Computed values

TaN (Fm-3m), free-standing 0.42 nm diameter [110] nanowire, 4 atoms per repeat, as Ta2N2, in a competing nonmagnetic state / RPBE on rescaled r2SCAN geometries / total energy per 4-atom cell referenced to the spin configuration whose moments reach 0.33 μB and add up to 0.68 μB: 0.061 eV